Computed values

compound, symmetry, functional, hole effective mass (harmonic mean over directions) [mₑ], largest normal-mode wavenumber at the simulation cell's Brillouin-zone center [cm⁻¹]
ordered YAl0.5Ga0.5O3, R-3, PBE, 1.066, 704.6